{"formula": "molybdenum trioxide (MoO3)", "case": "2D slab, biaxial in-plane strain ε = +3%", "xc": "PBEsol", "mean distance to the nearest neighbour [Å]": 1.768, "height between the outermost atoms [Å]": 6.081, "shortest distance from Mo to its first shell of neighbours [Å]": 1.674, "longest distance from Mo to its first shell of neighbours [Å]": 2.237}
{"formula": "Y4InN5", "sg": "R-3m", "case": "on the lattice of Sc4InN5", "xc": "PBEsol", "mean distance to the nearest neighbour [Å]": 2.246, "mean distance from the Y site to its 6 nearest neighbours [Å]": 2.263}